Sc6As3SeS2 in C2/m
functional: DFT-r2SCAN
unit-cell parameter a: 16.61 Å
lattice constant b: 3.813 Å
cell length c: 7.631 Å

Cu3Sn in P63/mmc, Ga substituting for Cu, 1 in 18
functional: DFT-r2SCAN
unit-cell parameter a: 5.584 Å
cell length c: 4.243 Å
average distance from the dopant site to its 12 nearest neighbors: 2.785 Å
volumetric strain based on volume per atom: 1.948 %

MnGe4Se5, (100) film, about 9 Å thick
functional: DFT-PBEsol
unit-cell parameter a: 5.516 Å
lattice constant b: 8.715 Å
average nearest-neighbor distance: 2.580 Å
thickness between the outermost atoms: 7.786 Å

Pt8Sb in C2/m, no. 12
functional: DFT-PBEsol
unit-cell parameter a: 9.270 Å
lattice constant b: 8.389 Å
cell length c: 3.979 Å
crystallographic density D_x: 19.98 g/cm³
average nearest-neighbor distance: 2.789 Å
mean bond length at the Sb site for 12-fold coordination: 2.804 Å